Pd6BiSb (P4/mmm); DFT-r2SCAN; plasma frequency: 4.32 eV; rms Fermi velocity: 3.60 ×10⁵ m/s; resistivity times mean free path: 11.3 ×10⁻¹⁶ Ω m²; lowest plasma frequency: 3.99 eV; highest plasma frequency: 4.48 eV; resistivity times mean free path along best axis: 10.7 ×10⁻¹⁶ Ω m²
LiSr2RuO6 (P21/c); DFT-r2SCAN; plasma frequency: 1.50 eV; rms Fermi velocity: 1.67 ×10⁵ m/s; resistivity times mean free path: 40.0 ×10⁻¹⁶ Ω m²; lowest plasma frequency: 1.46 eV; highest plasma frequency: 1.56 eV; resistivity times mean free path along best axis: 37.6 ×10⁻¹⁶ Ω m²